1. hexagonal palladium silicide: revPBE density of electronic states g(E) within roughly 0.2 eV on either side of the Fermi level 0.196 states/eV per atom
2. Bi1 Pd1 Pt1 Sb1(11-20) surface (P3m1, No. 156), 4.2 Å film: DFT (PBEsol) mean nearest-neighbour distance 2.624 Å, separation of the film's two opposite outermost atomic planes 2.826 Å, minimum nearest-neighbour distance 2.596 Å
3. Ba1 S3 Ta1(10-10) surface (P63/mmc, No. 194), 18.0 Å film: DFT (PBE) mean nearest-neighbour distance 2.657 Å, separation of the film's two opposite outermost atomic planes 16.17 Å, minimum nearest-neighbour distance 2.471 Å
4. YB2C2 (C2/m), Cl substituting for B, 1 in 12: DFT (PBE) lattice parameter along the a axis 7.529 Å, b-axis length 7.791 Å, c-axis lattice parameter 3.702 Å, mean distance between the dopant and its 3 nearest neighbours 2.268 Å, relative variation of the volume per atom 6.062 %